Calculated properties

amorphous Ga-Zn oxide (Ga:Zn = 5:1), O atom (bonded to 2 Ga and 1 Zn; 2.76 Å from the defect) at an O vacancy with one H 2.8 Å away (charge -1; as H on metal; the missing O was bonded to 3 Ga; the metals nearest to the vacant site are Ga at 1.5 Å, Ga at 1.6 Å, Ga at 2.3 Å, Ga at 2.9 Å and Ga at 3.1 Å)
functional: r²SCAN
remark: not checked against measurements; a learned potential made the glass; metals trap two of the electrons; without the cell's charged background, about 0.2 eV higher per unit of positive charge; with the core hole its sign may differ
initial-state oxygen 1s core-electron binding energy minus its mean value in the film without defects: 0.00 eV
O 1s binding energy shift in the initial-state approximation, relative to the same atom without the defect: -0.15 eV